- SiH2I adsorbed on Si-terminated MnP-type RhSi(011) (axes b < a < c) precovered with 4.4 PF3 per nm², simulation cell of 1.58 nm² in the surface plane: rev-vdW-DF2 minimum bond length from adsorbed-species silicon to surface rhodium 2.36 Å, shortest bond from adsorbate Si to surface Si 2.55 Å, minimum bond length from adsorbed-species hydrogen to surface silicon 1.70 Å, longest intra-adsorbate Si-H bond length 1.68 Å, Si-I bond length of the adsorbed species 2.47 Å